Computed values

VMoSe5 in I4mm, no. 107 / revPBE (remark: doubtful: it includes the strain energy of another functional's geometry) / formation enthalpy: -0.05 eV/atom
W3S5Se, two-dimensional structure / TPSS (remark: doubtful: it includes the strain energy of another functional's geometry) / formation enthalpy: -0.76 eV/atom
GeSb2S2Te2 in R3m / DFT-LDA (remark: doubtful: it includes the strain energy of another functional's geometry) / formation enthalpy: -0.14 eV/atom
KVO2 in P4/mmm, no. 123 / DFT (PBEsol) / formation enthalpy: -0.97 eV/atom
WCr3O8 in Pm, no. 6 / RPBE (remark: doubtful: it includes the strain energy of another functional's geometry) / formation enthalpy: -1.85 eV/atom
CrAl2 in P6/mmm, no. 191 / PET-OMat-S (machine-learned potential) / formation enthalpy: 0.04 eV/atom
AgPdNi2Si4 in Pm, no. 6 / DFT (PBEsol) / formation enthalpy: -0.29 eV/atom
Ni4SiGe3 in Pm / PET-OMat-S (machine-learned potential) / formation enthalpy: -0.33 eV/atom
Pb2ZnSTe2 in P3m1, no. 156 / DFT (PBE) / formation enthalpy: -0.31 eV/atom
Ta2V3C5 in P-6m2, no. 187 / DFT (PBE) (remark: doubtful: it includes the strain energy of another functional's geometry) / formation enthalpy: -0.11 eV/atom
LaYRh6Ga4 in P6/mmm, no. 191 / rev-vdW-DF2 / formation enthalpy: -0.77 eV/atom
ordered Ta0.25Nb0.75W in Cmmm, no. 65 / PET-MAD-S 1.6 (machine-learned potential) / formation enthalpy: -0.02 eV/atom
ordered Na0.5Li2.5Bi in P3m1, no. 156 / PET-OMat-S+D3(BJ) (machine-learned potential) / formation enthalpy: -0.50 eV/atom
V4Ni4SnSi3 in P-43m, no. 215 / DFT-LDA (remark: doubtful: it includes the strain energy of another functional's geometry) / formation enthalpy: -0.26 eV/atom
CaZn3Se4 in Amm2, no. 38 / DFT (PBE) / formation enthalpy: -0.89 eV/atom
SbB5P6 in Cm, no. 8 / DFT (PBE) / formation enthalpy: -0.11 eV/atom
LaYGa2O6 in P4/mmm, no. 123 / DFT (PBE) / formation enthalpy: -2.52 eV/atom
hexagonal MnFeP in P-62m / SCAN (remark: doubtful: it includes the strain energy of another functional's geometry) / formation enthalpy: -0.59 eV/atom
AuInI4 in C2/m / MACE-MPA-0+D3(BJ) (machine-learned potential) / formation enthalpy: -0.56 eV/atom
PrFe6Ge6 in Cmcm, no. 63 / DFT (PBE) / formation enthalpy: -0.23 eV/atom
GaSb3N4 in P-43m, no. 215 / DFT-LDA / formation enthalpy: 0.56 eV/atom
MoSeTe in P-3m1, no. 164 / DFT (PBE) (remark: doubtful: it includes the strain energy of another functional's geometry) / formation enthalpy: -0.37 eV/atom
SiGe2P4 in P21/m / MACE-MPA-0 (machine-learned potential) / formation enthalpy: 0.15 eV/atom
ordered W0.5Mo0.5Co3 in P4/mmm, no. 123 / DFT (PBEsol) / formation enthalpy: -0.07 eV/atom